crystal; symmetry; functional; remark; energy per atom referenced to the R3m structure [meV per atom]
3C-SiC; F-43m; DFT-PBE; doubtful: it includes the strain energy of another functional's geometry; 0.38